Simulation summary

The reaction O-Hf(OEt)3* + H2O → O-Hf(OH)(OEt)2* + EtOH (co-reactant's ligand exchange; following O-H* + Hf(OEt)4 → O-Hf(OEt)3* + EtOH; the grafted Hf is bonded to one O and one OH of the surface) on α-cristobalite SiO2(101) with 4.9 single silanols per nm² (1.63 nm² cell) was studied in HSE06-D3(BJ)//r2SCAN+rVV10 (remark: r2SCAN+rVV10 missed its lab check on barriers), where its activation barrier (from the adsorbed state) equals 0.33 eV, its transition-state energy (relative to the separated reactants) equals -0.46 eV, its reverse barrier (from the adsorbed products) equals 0.20 eV and its overall barrier (largest rise from any state to a later one, desorption included) equals 1.20 eV. The reaction GaCH3* → Ga* + CH3* (decomposition of an adsorbed fragment; the group's CH3 moves to a surface Si atom that is two bonds from its site) bridging the two atoms of one dimer (Si and Si) on otherwise clean Si(001)-2×1 (2.36 nm² cell) was studied in HSE06-D3(BJ)//r2SCAN+rVV10 (remark: r2SCAN+rVV10 missed its lab check on barriers; the surface rearranged as it relaxed), where its activation barrier (from the start of the path) equals 1.01 eV and its reverse barrier equals 2.04 eV.